Computed values

Compound & Theory & Bulk modulus [GPa] & measured \\
\hline
wurtzite BeTe & MACE-MPA-0 (machine-learned potential) & 62 & BeTe (F-43m): bulk modulus = 66.8 GPa \\